Calculated properties

crystal & space group & case & functional & remark & E$_{vac}$ − E$_{VBM}$ (DD-RSH-CAM, lowest-energy surface) [eV] & electron affinity χ calculated with DD-RSH-CAM [eV] \\
\hline
BaN$_{6}$ & Fddd & (110)-oriented surface & DD-RSH-CAM, as a correction to r²SCAN & - & 8.07 & 1.19 \\
Al$_{2}$Se$_{3}$ & Cc & (010)-oriented surface & DD-RSH-CAM, as a correction to r²SCAN & edges about 0.6 eV deeper on a face of like energy & 6.59 & 3.10 \\
BaSrAl2Si2N6 & Pmc21 & (010) surface & DD-RSH-CAM, as a correction to r²SCAN & - & 3.72 & -0.76 \\
Ca2NF & I41/amd & (101) surface & DD-RSH-CAM, as a correction to r²SCAN & about 0.7 eV more on a face of like energy & 2.86 & -0.73 \\